First-principles data

RbCsO in #160 by r2SCAN+rVV10 => average volume per atom 29 Å3/atom
Mn3MgCuO8 in #12 by r²SCAN => maximum local moment m_max 2.53 μ_B, net magnetization 0.00 T, lowest energy among non-FM spin configurations, referenced to FM -11.7 meV per magnetic atom
NbTaLi in #67 by r²SCAN => mass per unit volume 8.40 g/cm^3, signed distance to the hull of all other phases (positive above) 65 meV/atom, energy of cohesion 5.26 eV atom⁻¹, density of states at the Fermi level 0.96 per eV per atom
CdUF6 in P21/m by r²SCAN => average volume per atom 13 Å3/atom